Calculated properties

diamond cubic Si (Fd-3m), arsenic-carbon pair (As_Si–C_i), charge 0, spin 1/2, about Cs symmetry, nucleus: Si with 1 C at 1.85 Å and 3 Si at 2.35 to 2.44 Å, 1.85 Å from the atom with the most spin
functional: HSE06
remark: sensitive to the k-mesh
net spin on the atom (in its Voronoi cell): 0.006 electrons
net s spin on the atom (in its PAW sphere): -0.004 electrons
net p spin on the atom (in its PAW sphere): -0.013 electrons
net d spin on the atom (in its PAW sphere): 0.012 electrons

monoclinic HfO2 (P21/c), Al on Hf's site, charge 0, spin 1/2, about C1 symmetry, nucleus: Hf with 7 O at 2.04 to 2.29 Å, 2.29 Å from the atom with the most spin
functional: r²SCAN on HSE06 geometries
remark: a lower, rearranged state exists
net spin on the atom (in its Voronoi cell): -0.011 electrons

beta-SiC, carbon–silicon divacancy (VC–VSi), 3C polytype, charge +1, spin 3/2, about C3v symmetry, nucleus: Si with 3 C at 1.86 to 1.87 Å, 3.78 Å from the atom with the most spin, mean of 3 alike
functional: r²SCAN on HSE06 geometries
remark: a state with opposed spins is lower; not HSE06's ground state
net spin on the atom (in its Voronoi cell): 0.012 electrons

quartz (SiO2) (P3221), vacancy on the oxygen sublattice (VO), charge -1, spin 1/2, about C1 symmetry, nucleus: Si with 3 O at 1.66 to 1.70 Å and 1 Si at 2.43 Å, 2.43 Å from the atom with the most spin
functional: HSE06
remark: a lower, rearranged state exists
net spin on the atom (in its Voronoi cell): 0.291 electrons
net s spin on the atom (in its PAW sphere): 0.063 electrons
net p spin on the atom (in its PAW sphere): 0.061 electrons
net d spin on the atom (in its PAW sphere): 0.014 electrons